Simulation summary

Within DFT-HSE06, Ag₂AuS₂ (#12) (remark: doubtful: it includes the strain energy of another functional's geometry) is found to have a formation energy per atom of 0.0 eV/atom. Mn₃N (#182) (-1.6% biaxial strain in the (10-10) plane) was studied in DFT-PBEsol, where its D(E) averaged from about 0.2 eV below to about 0.2 eV above EF equals 1.260 states/eV per atom, its DOS spin polarization near EF equals 16.89 %, its largest local magnetic moment (spin contribution) equals 1.114 μB, its strain energy equals 6.772 meV/atom and its ⟨σ∥⟩ (tension positive) equals -7.246 GPa.